DFT results

At the DFT-LDA level, neutral Ru on the Zr site ($\mathrm{Ru_{Zr}}$) (site 3 of 3) in AlRu$_6$Zr$_5$ in Immm, no. 71 (24-atom cell) shows a DOS near E$_F$ (about ±0.4 eV) of 0.550 states/eV per atom.
At the DFT-LDA level, Cl substituting for Se (site 4 of 6) in a sheet of PdZrWSe6 (1 in 18) shows a DOS near E$_F$ (about ±0.4 eV) of 0.271 states/eV per atom.
At the HSEsol level, AsTe$_3$Y$_4$ in Cmmm, no. 65 shows a DOS near E$_F$ (about ±0.4 eV) of 0.363 states/eV per atom.
At the r2SCAN meta-GGA level, a substitutional Ga impurity at the B site ($\mathrm{Ga_{B}}$) in B$_6$HfV$_2$ in P$\bar{3}$1m, no. 162 (1 in 18) shows a DOS near E$_F$ (about ±0.4 eV) of 0.407 states/eV per atom.
At the GGA-PBEsol level, a neutral Al-on-Ti antisite in HfTiAl2 in P4/mmm (32-atom cell) shows a DOS near E$_F$ (about ±0.4 eV) of 0.747 states/eV per atom.
According to HSE06 hybrid DFT, a neutral N vacancy (site 1 of 2) in Sc2Hf3NbN6 in C2/m (36-atom cell) has a DOS near E$_F$ (about ±0.4 eV) of 0.197 states/eV per atom.
According to r2SCAN meta-GGA, a substitutional Fe impurity at the Os site ($\mathrm{Fe_{Os}}$) in cubic Laves phase Os$_2$Th (1 in 16) has a DOS near E$_F$ (about ±0.4 eV) of 0.923 states/eV per atom, a DOS spin polarization near E$_F$ of -3.12 %, a net spin magnetisation per cell of 2.076 Bohr magnetons and a maximum local spin moment of 2.830 Bohr magnetons.
At the GGA-PBEsol level, a substitutional Bi impurity at the Y site ($\mathrm{Bi_{Y}}$) in N$_2$TaY in Pnma, no. 62 (1 in 8) shows a DOS near E$_F$ (about ±0.4 eV) of 0.261 states/eV per atom.
At the r2SCAN meta-GGA level, a substitutional Ni impurity at the Si site ($\mathrm{Ni_{Si}}$) (next to 6 Hf and 2 Si) in hafnium disilicide (HfSi$_2$) in C2/c, no. 15 (1 in 20) shows a DOS near E$_F$ (about ±0.4 eV) of 0.240 states/eV per atom.
According to r2SCAN+SOC, As$_3$P$_2$SbSc$_6$ in C2/m, no. 12 has a DOS near E$_F$ (about ±0.4 eV) of 0.128 states/eV per atom.
According to HSE06 hybrid DFT, a substitutional Se impurity at the As site ($\mathrm{Se_{As}}$) (site 1 of 2) in As$_5$In$_8$N$_3$ in I$\bar{4}$m2, no. 119 (1 in 10) has a DOS near E$_F$ (about ±0.4 eV) of 0.074 states/eV per atom.
According to optB88-vdW, a substitutional Al impurity at the Zn site ($\mathrm{Al_{Zn}}$) in La$_2$PdZn in P2$_1$/m, no. 11 (1 in 8) has a DOS near E$_F$ (about ±0.4 eV) of 0.972 states/eV per atom.
At the N12 level, Ag$_2$Ca$_3$Zn in P4/mmm, no. 123 shows a DOS near E$_F$ (about ±0.4 eV) of 0.695 states/eV per atom.
According to HISS, a substitutional Sn impurity at the Al site ($\mathrm{Sn_{Al}}$) (site 2 of 4) in Al$_8$MgSr$_3$ in R3m, no. 160 (1 in 32) (remark: doubtful) has a DOS near E$_F$ (about ±0.4 eV) of 0.435 states/eV per atom.
According to HSE06 hybrid DFT, neutral Au on the Si site ($\mathrm{Au_{Si}}$) (3-fold site) in Au$_2$Si$_3$Y$_2$ in P2$_1$/m, no. 11 (28-atom cell) has a DOS near E$_F$ (about ±0.4 eV) of 0.224 states/eV per atom.
At the GGA-PBEsol level, a neutral interstitial O atom ($\mathrm{O_{i}}$) in Al$_9$CaSr$_4$ in R$\bar{3}$m, no. 166 (28-atom cell) shows a DOS near E$_F$ (about ±0.4 eV) of 0.425 states/eV per atom.
At the AM05 level, a neutral interstitial H atom ($\mathrm{H_{i}}$) in Al$_4$SiSr$_2$Zn$_3$ in P$\bar{4}$m2, no. 115 (30-atom cell) shows a DOS near E$_F$ (about ±0.4 eV) of 0.304 states/eV per atom.
At the r2SCAN+SOC level, a substitutional Co impurity at the Ni site ($\mathrm{Co_{Ni}}$) (next to 1 Ge, 3 Ni, 6 Ru and 4 Si) in Ge$_2$Ni$_5$Ru$_2$Si$_2$ in P3m1, no. 156 (1 in 15) shows a DOS near E$_F$ (about ±0.4 eV) of 0.610 states/eV per atom.
At the r2SCAN meta-GGA level, a substitutional Zr impurity at the Sc site ($\mathrm{Zr_{Sc}}$) in CoMgSc$_2$ in P4/mmm, no. 123 (1 in 16) (remark: doubtful: the average over energy may be far from the value at the Fermi level itself, and can even change the other way) shows a DOS near E$_F$ (about ±0.4 eV) of 0.475 states/eV per atom and a DOS spin polarization near E$_F$ of 31.87 %.
At the GGA-PBEsol level, a substitutional Re impurity at the Fe site ($\mathrm{Re_{Fe}}$) in full-Heusler Co$_2$FeGe (1 in 8) shows a DOS near E$_F$ (about ±0.4 eV) of 1.085 states/eV per atom, a DOS spin polarization near E$_F$ of -65.27 %, a net spin magnetisation per cell of 42.08 Bohr magnetons and a maximum local spin moment of 2.829 Bohr magnetons.
At the HSE06 hybrid DFT level, a neutral Hf vacancy ($\mathrm{V_{Hf}}$) in HfSi$_2$Ta$_2$ in P4/mbm, no. 127 (30-atom cell) shows a DOS near E$_F$ (about ±0.4 eV) of 0.268 states/eV per atom.
According to GGA-PBEsol, O substituting for N (site 3 of 3) in Ti8Al2CN5 in P-3m1 (20% O) has a DOS near E$_F$ (about ±0.4 eV) of 0.382 states/eV per atom.
At the r2SCAN meta-GGA level, C$_3$FeLa$_3$ in Cmcm, no. 63 shows a DOS near E$_F$ (about ±0.4 eV) of 0.470 states/eV per atom, a DOS spin polarization near E$_F$ of 5.35 % and a maximum local spin moment of 1.422 Bohr magnetons.
At the vdW-DF2 level, neutral La on the Ru site ($\mathrm{La_{Ru}}$) in Ge$_2$LaNiRu in I$\bar{4}$m2, no. 119 (25-atom cell) shows a DOS near E$_F$ (about ±0.4 eV) of 0.569 states/eV per atom.